Simulation summary

| crystal | symmetry | system | functional | remark | result |
|---|---|---|---|---|---|
| gas-phase protolysis Ti(N(CH3)2)4 + CH3CH(CH3)OH → Ti(CH3CH(CH3)O)(N(CH3)2)3 + HN(CH3)2 | - | - | transition-state theory with Eckart tunneling on PBE0-D3(BJ)//ωB97X-D3(BJ) | the same calculation in ωB97M-V missed its lab check on rates; overstated, as the saddle lies below the reactants | log10 of the rate constant in cm³ molecule⁻¹ s⁻¹ (100 °C, high-pressure limit) -15.4; log10 of the rate constant in cm³ molecule⁻¹ s⁻¹ (200 °C, high-pressure limit) -15.6; log10 of the rate constant in cm³ molecule⁻¹ s⁻¹ (300 °C, high-pressure limit) -15.7; log10 of the rate constant in cm³ molecule⁻¹ s⁻¹ (400 °C, high-pressure limit) -15.7 |
| α-cristobalite SiO2(101) slab with 4.9 single Si–OH groups per square nanometer of surface | - | reaction O-SiH2(NHtBu)* + NH2 → O-SiH(NHtBu)* + NH3 (hydrogen abstraction by a radical; following O-H* + SiH2(NHtBu)2 → O-SiH2(NHtBu)* + tBuNH2; the grafted Si is bonded to one O of the surface), 1.63 nm² supercell | r²SCAN+rVV10 | - | N-H distance at the transition state (a bond that the reaction forms) 1.59 Å; Si-H distance at the transition state (a bond that the reaction breaks) 1.57 Å; lower bound on the transition state's imaginary frequency 374 cm-1 |
| bare amorphous-InGaZnO4 surface | - | band of the rock of CH3 bonded to Al (the lower in wavenumber of 2 such; one mode per cell) at the reacting site after the step AlMe2* → AlMe* + Me* (earlier: AlMe3 monomer dissociates at its bond to Me), cell area 1.2 nm² | PBEsol | not checked against measurements; one small patch, and a learned potential made the glass; the product may have lower forms | infrared intensity (per cell, field normal to the surface) 7.4 km/mol |
| interstitially incorporated Re in amorphous Ni50Zr50 | - | optimized from starting points in the largest free-volume pockets, avg. over sites | RPBE on r²SCAN geometries | not checked against measurements; a learned potential made the glass; some hops end in hardly any well; other atoms move most in some hops | solution energy at the easiest hop's saddle (against bulk Re) 1.40 eV |
| bilayer of GaSe-type Ga2SSe (S-Ga-Ga-Se from the bottom) sliding from AbbA BaaB to AbbA CbbC stacking | - | anion positions in capital letters, lowest atomic plane first | optB86b-vdW | not checked against measurements; sensitive to the choice of valence shells | interlayer binding energy (in AbbA CbbC stacking) 18.83 meV/Å²; sliding barrier (out of AbbA CbbC stacking) 14.35 meV per unit cell; sliding barrier per area (out of AbbA CbbC stacking) 1.221 meV/Å²; sliding barrier (out of AbbA BaaB stacking) 12.83 meV per unit cell; peak interlayer shear stress (out of AbbA CbbC stacking) 295 MPa |
| the reaction Ir(hfac)* + O* → Ir(CF3C(O)CC(CF3)O)* + OH* on Ir(100) | - | hfac: hexafluoroacetylacetonate | rev-vdW-DF2 | this method puts whole depositions too far uphill | reaction energy (each species adsorbed separately) -0.35 eV |
| one O atom on free-standing monolayer h-BN, four-atom hole around one N (that N and its three neighbours removed) | - | placed at its deepest site | RPBE-D3(0) on r²SCAN+rVV10 geometries | bonds of the sheet break open | net spin moment 1.96 μB |
| monoclinic zirconium(IV) oxide | P21/c, monoclinic | complex formed by a substitutional Al impurity at the Zr site and a substitutional Hf impurity at the Zr site, charge state 0, total spin 1/2, approximate point group C1 | HSE06 | a lower, rearranged state exists | net spin on all the Al atoms -0.01 electrons; net spin on all the Hf atoms 0.00 electrons; net spin on all the O atoms 1.03 electrons; net spin on all the Zr atoms -0.03 electrons |
| 2H-tungsten(IV) sulfide | - | complex formed by a substitutional N impurity at the S site and a substitutional Nb impurity at the W site, 2H polytype, at the measured lattice, charge 0, Cs symmetry, atom: the defect's N, with 2 W and 1 Nb as neighbours | r2SCAN | - | single-atom (Einstein) wavenumber (stiffest axis, with all other atoms held) 614 cm-1; single-atom (Einstein) wavenumber (middle axis, with all other atoms held) 580 cm-1; single-atom (Einstein) wavenumber (softest axis, with all other atoms held) 570 cm-1 |
| a-Si3N4 with NH2 and NH surface densities of 4.3 and 4.3 nm⁻² | - | band of the rock of NH2 bonded to Si (the higher in wavenumber of 2 such; one mode per cell) at the reacting site before the step N-H* + SiMe3(NMe2) → N-SiMe3* + HNMe2, cell area 1.2 nm² | PBEsol | such values missed their lab check in r2SCAN+rVV10; one small patch, and a learned potential made the glass | harmonic wavenumber 932 cm-1 |
| Si vacancy near the interface of nitrided SiO2 on Si(110) | - | 2.7 Å into the Si from interface 1, at a site bonded to 4 Si | HISS | one site in one model; a nearby site is lower; a lower state of another sort isn't counted; the defect moves or rebonds away from this site; includes a wider rearrangement of the stack; its rebonding leaves an atom further out short of a bond; not converged with the cell's size; the same calculation in HSE06 missed its lab check | transition level above valence band of Si (+1/0) 0.65 eV |
| ordered Hf0.5Zr0.5O2 | Pc, monoclinic | complex formed by a substitutional N impurity at the O site and a substitutional Ti impurity at the Hf site, polar orthorhombic phase, Hf and Zr in alternate (001) planes, charge +1, on the O site with 2 Hf at 2.04 to 2.14 Å and 1 Zr at 2.17 Å, atom: N with 1 O at 1.51 Å, 1 Ti at 2.09 Å, 1 Hf at 2.18 Å and 1 Zr at 2.32 Å, part of the defect | r2SCAN | - | Bader charge of N (ground state) -0.91 e |
| amorphous indium gallium oxide with an atomic In:Ga ratio of 1:2 | - | O atom (bonded to 2 In and 1 Ga; 3.02 Å from the defect) at an O vacancy (charge +2; the missing O was bonded to 2 In and 1 Ga; nearest metals In at 2.1 Å, Ga at 2.2 Å, In at 2.5 Å, In at 2.9 Å and In at 3.1 Å) | HSE06 on r²SCAN geometries | such values missed their lab check; a learned potential made the glass; includes a lasting rearrangement of the glass | quadrupole coupling C_Q of ¹⁷O 6.47 MHz |
| C | Fd-3m | interstitial C next to interstitial C, charge 0, C1 symmetry, local vibrational mode: the 4th highest of 5 found about its light atoms, mainly a stretch of C-C | r2SCAN | the defect has a further local mode, which wasn't calculated | share of the mode's kinetic energy (on the defect's C with the longer distance to its nearest C) 0.49; share of the mode's kinetic energy (on a C 1.38 Å from the defect's C) 0.46; angle of the motion from a ⟨100⟩ direction (for the defect's C with the longer distance to its nearest C) 20 degrees |
| amorphous In-Ga-Zn oxide (In:Ga:Zn = 5:1:3) | - | O atom (of those within 4 Å) whose 1s level changes most at an O vacancy (charge 0) | LAK with a full core hole on r²SCAN geometries | such values missed their lab check; a learned potential made the glass; some sites may ionize in a larger cell; some sites aren't minima in HSE06 | onset of the O K-edge absorption (where the cross-section reaches 0.25 Mb, with 1 eV broadening, calibrated to ZnO's measured peak, mean over 21 sites) 531.53 eV; onset of the O K-edge absorption (where the cross-section reaches 0.25 Mb, with 1 eV broadening, calibrated to ZnO's measured peak, lowest of 21 sites) 530.65 eV; onset of the O K-edge absorption (where the cross-section reaches 0.25 Mb, with 1 eV broadening, calibrated to ZnO's measured peak, highest of 21 sites) 532.44 eV; scatter (1σ) of the onset of the O K-edge absorption (over 21 sites) 0.44 eV; onset of the O K-edge absorption (where the cross-section reaches 0.25 Mb, with 1 eV broadening, calibrated to ZnO's measured peak, mean over the 6 sites where it's bonded to 2 In and 1 Ga) 531.68 eV; onset of the O K-edge absorption (where the cross-section reaches 0.25 Mb, with 1 eV broadening, calibrated to ZnO's measured peak, mean over the 5 sites where it's bonded to 3 In and 1 Zn) 531.01 eV |
| aluminium nitride (AlN) | - | substitutional Cd impurity at the Al site, charge 0, spin 1/2, about C3v symmetry, nucleus: Al with 4 N at 1.87 to 1.90 Å, 1.9 Å from the atom with the most spin, mean of 3 alike | DD-PBE0 on HSE06 geometries | the isotropic part lacks core polarization | isotropic ²⁷Al hyperfine coupling a -22.1 MHz; axial ²⁷Al hyperfine coupling b (A∥ = a + 2b) 0.75 MHz |
| [As(C3H2O4)(OH)2]⁻ in aqueous solution | - | trigonal pyramidal, singlet, ligand bound by 1 carboxyl O; ligand, in any protonation state: malonate | B3LYP-D4/C-PCM with 12 explicit outer waters | - | mean bond length from As to the ligand's carboxyl O 1.930 Å; mean bond length from As to hydroxide 1.792 Å; number of hydrogen bonds donated to the outer waters 2; number of hydrogen bonds accepted from the outer waters 8 |
| gas-phase dissociative ionization e⁻ + WCl5(NHtBu) → WCl4(NHtBu)⁺ + Cl + 2 e⁻ | - | - | r²SCAN-D4//ωB97X-D3(BJ) | not checked against measurements | thermochemical threshold energy at 0 K 9.87 eV |
| titanium(III) nitride (TiN) | Fm-3m, cubic | substitutional Ir impurity at the Ti site | r2SCAN | not checked against measurements | solution energy (against bulk Ir and bulk Ti) 6.68 eV |
| GaN(0001)–Al2O3 interface structure | - | N atom (bonded to 1 N at 1.26 Å and 2 Ga at 2.01 to 2.11 Å; 1.6 Å from the defect's centre; 4.6 Å into the GaN from the interface at the Ga face (0001) of GaN) at a Ga vacancy (charge +3; 6.1 Å into the GaN from the interface at the Ga face (0001) of GaN) in a stack | PBEsol ΔSCF on HSE06 geometries | atoms' shifts narrowly missed their lab check; one small model of the interface; the glass has partly ordered; atoms move off their sites | core-level N 1s binding-energy shift (relative to the mean line inside the GaN without the defect) 2.46 eV; initial-state part of the N 1s shift (relative to the mean line inside the GaN without the defect) 2.73 eV; final-state (screening) part of the N 1s shift (relative to the mean line inside the GaN without the defect) -0.27 eV |
| elemental silicon (Si) | - | complex formed by a substitutional Ga dopant and a Cr interstitial defect, charge +1, spin 2, about Cs symmetry, nucleus: Si with 4 Si at 2.33 to 2.36 Å, 4.88 Å from the atom with the most spin | r²SCAN on HSE06 geometries | the isotropic part lacks core polarization | isotropic ²⁹Si hyperfine coupling a -7.59 MHz; axial ²⁹Si hyperfine coupling b (A∥ = a + 2b) -0.76 MHz |
| calcium difluoride (CaF2) | Fm-3m, cubic | complex formed by a substitutional Na impurity at the Ca site and a F vacancy defect, energetically preferred configuration in each charge state | r2SCAN | the supercell may bias an open shell's anisotropy; not checked against measurements | isotropic principal value of the elastic dipole (positive if it expands the crystal) (charge -1, Fermi level at the valence band top) 2.7 eV |
| protolysis of CpIn by HCl in the gas phase, giving InCl and cyclopentadiene | - | - | r²SCAN-D4//ωB97X-D3(BJ) | - | reaction enthalpy at 298 K -25.0 kJ/mol |
| Al(CH3CH(CH2)CH3)2Cp adsorbed on Al/Cu-terminated η2-CuAl(001) (axes b < c < a) | - | - | optB88-vdW//rev-vdW-DF2 | the same calculation in rev-vdW-DF2 missed its lab check; an adsorbate's ring lies on the surface, and has nearly left its metal | formation energy (against Al(CH3CH(CH2)CH3)2Cp(g)) -1.94 eV; formation energy (against Al(s), CH4(g) and H2(g)) 8.72 eV |